DFT results

| crystal | space group | theory | result |
|---|---|---|---|
| Ni4Pd2O9 | P-3c1 | r2SCAN+U | nearest neighbours (Ni–O) 1.96 Å; nearest neighbours (Pd–O) 2.00 Å |
| CuCr4RhSe8 | F-43m | r2SCAN | nearest neighbours (Cu–Se) 2.39 Å; nearest neighbours (Rh–Se) 2.41 Å; nearest neighbours (Cr–Se) 2.50 Å |
| Co2NiPd6 | C2/m | r2SCAN | nearest neighbours (Co–Co) 2.54 Å; nearest neighbours (Ni–Pd) 2.56 Å; nearest neighbours (Co–Pd) 2.59 Å |
| Ca2Ir3CuSi4 | P-4m2 | r2SCAN | nearest neighbours (Cu–Si) 2.41 Å; nearest neighbours (Ir–Si) 2.41 Å; nearest neighbours (Ca–Ir) 3.13 Å |